Simulation summary

* the reaction CH3CH(CH3)OH* → CH3CH(CH2)OH* + H* on Rh(111) precovered with 1.9 (Cp) per nm², 1.57 nm² cell: harmonic transition-state theory on RPBE//rev-vdW-DF2 (remark: any barrier to entering the layer is left out; may be too fast, as any rise to the separated fragments isn't counted) decadic logarithm of the reactive sticking coefficient at 300 °C in the absence of blocking by the layer -16.3
* bond-breaking step BH₃* → BH₂* + hydrogen adatom on molybdenum (110) with a preadsorbed N(CH₃)₂ density of 2.7 nm⁻², 1.12 nm² cell: harmonic transition-state theory on optB88-vdW//rev-vdW-DF2 (remark: the same calculation in rev-vdW-DF2 missed its lab check on clean surfaces' barriers; any barrier to entering the layer is left out) decadic logarithm of the reactive sticking coefficient at 300 °C in the absence of blocking by the layer 0.0
* splitting of adsorbed O₂ into 2 adsorbed oxygen atoms on the ruthenium (0001) surface carrying 5.9 CO species per square nanometer, 1.02 nm² cell: harmonic transition-state theory on rev-vdW-DF2 (remark: this method missed its lab check on clean surfaces' barriers; any barrier to entering the layer is left out; no saddle, as the path falls straight to the products) decadic logarithm of the reactive sticking coefficient at 300 °C in the absence of blocking by the layer 0.0
* surface reaction CH₃CH(CH₃)OH_ads → CH₃CH(CH₃)O_ads + H_ads on Ir(111) with 7.8 × 10¹⁴ cm⁻² of preadsorbed Cl, 1.03 nm² cell: harmonic transition-state theory on RPBE//rev-vdW-DF2 (remark: the barrier may be too high, as the path starts above the reactants' lowest state; the search may have missed a lower arrangement of the layer; may be too fast, as any rise to the separated fragments isn't counted) decadic logarithm of the reactive sticking coefficient at 300 °C in the absence of blocking by the layer -24.1